{"compound": "GdCo3B2", "space_group": "P6/mmm, No. 191", "method": "DFT (r2SCAN)", "size of the spin polarisation at Fermi level [%]": 4}
{"compound": "RbCdAs", "space_group": "P63/mmc", "method": "hybrid DFT (HSE06)", "calculated band gap [eV]": 0.41}